Calculated properties

Q: What does HSE06 on r2SCAN geometries give for a Zn atom (bonded to 3 O; 3.95 Å from the defect) at an O vacancy (charge 0; the missing O was bonded to 1 Ga and 2 Zn; nearest metals Ga at 1.5 Å, Zn at 1.7 Å, Zn at 1.9 Å, Ga at 2.7 Å and Ga at 2.7 Å) in melt-quenched amorphous InGaZnO4 (quench rate 270 K/ps) (remark: such values missed their lab check; a learned potential made the glass; includes a lasting rearrangement of the glass)?
A: The C_Q(⁶⁷Zn) is -55.1 MHz.